PBEsol+DMFT predicts that PtCuO4 (#109) has a theoretical electronic band gap of 0.00 eV.
PBEsol predicts that Sn6Pb5Si5 (#156) has a theoretical electronic band gap of 0.00 eV.
HSE06 predicts that LiZrIrSi (#216) has a theoretical electronic band gap of 2.18 eV.
HSE06 predicts that Ti2Ir2SiGe (P21/m) (at 8 GPa) has a theoretical electronic band gap of 0.00 eV.
HSEsol gives Ag2Ge3 (#194) (remark: doubtful: it relaxed to a cell whose proportions differ from the given one's by over 8%) a theoretical electronic band gap of 0.00 eV.
HSE06@PBE predicts that Ga2AlP3 (#8) has a theoretical electronic band gap of 2.27 eV.
r²SCAN predicts that Ta3Mo4 (#139) (in the Ta3V4 lattice) has a theoretical electronic band gap of 0.00 eV.
vdW-DF-cx predicts that Sb2Ga2SSe5 (#164) (+1% axial strain in the [11-20] direction) has a theoretical electronic band gap of 0.00 eV.
SG4 predicts that HfZr2S2Te4 (Cm) (+2.4% biaxial strain in the (001) plane) has a theoretical electronic band gap of 0.00 eV.
PBEsol gives Ru3AlCo3 (#160) (remark: not the ground state) a theoretical electronic band gap of 0.00 eV.
HSE06+D3(BJ) gives C4H3BrN2 (P21/c) a theoretical electronic band gap of 4.49 eV.
HSE06 gives RaMoF6 (#166) (+1% (11-20) biaxial strain) a theoretical electronic band gap of 2.22 eV.